FePd2Ni6 in No. 12 / PET-OMat-S (machine-learned potential) / formation energy: -0.02 eV/atom
ZrPtSSe3, 2D sheet / BLYP (remark: doubtful) / ionization potential: 5.33 eV
BaTi5O11 in No. 14, point defect V(Ti)[0] (site 3 of 5), 68 atoms/cell / LAK / net spin moment of the cell: 2 μB / largest spin moment on one atom: 0.784 μB
(311)-oriented VRh3 surface in No. 221, 4.5 Å thick film / DFT-HSE06 / density of states within about 0.2 eV of the Fermi level: 0.451 states/eV per atom
Mg5Cu4Zn in No. 123 / DFT-r2SCAN / density of states within about 0.2 eV of the Fermi level: 0.298 states/eV per atom
(100)-oriented Sc5SnBi4 surface in No. 87, 9.4 Å thick film / DFT-r2SCAN / surface energy: 0.81 J/m2
pašavaite (Pd3Pb2Te2), point defect B(i)[0], 28-atom cell, chemical potentials of the pure elements / DFT-PBEsol / formation energy: 1.89 eV
Ta2NbSb in No. 131, point defect V(Sb)[0], 32-atom cell, chemical potentials of the pure elements / vdW-DF3-opt2 (remark: doubtful: it includes the strain energy of another functional's geometry) / formation energy: 4.91 eV
(100)-oriented CaHfS3 surface in No. 62, 3.5 Å thick film / DFT-PBEsol / surface energy: 1.06 J/m2
Ag3Cu in No. 129, point defect V(Cu)[0], 32 atoms/cell / DFT-PBEsol / density of states within about 0.4 eV of the Fermi level: 0.289 states/eV per atom
(010)-oriented AgGaS2 surface in No. 31, 15.8 Å thick film / DFT-PBEsol / surface energy: 0.30 J/m2
Ti4Ta4W3 in C2/m, (110) surface, 8.9 Å film / DFT-HSE06 / work function: 4.35 eV
In3AlP2As2 in No. 5, point defect V(Al)[0], 32 atoms/cell / DFT-r2SCAN / mean outward shift of the defect site's first shell of neighbours: -0.162 Å / largest shift of a host atom: 0.243 Å
Ti3WIr2, (110)-oriented film, roughly 9 Å in thickness, a {110} face of the cubic parent, outermost iridium substituted with rhodium / rev-vdW-DF2 / theoretical band gap: 0.00 eV
Mo2SiGe3 in No. 8 / DFT-r2SCAN / formation energy: -0.17 eV/atom
Fe3RuGa2 in No. 1 / DFT-HSE06 (remark: doubtful: it includes the strain energy of another functional's geometry) / formation energy: -0.19 eV/atom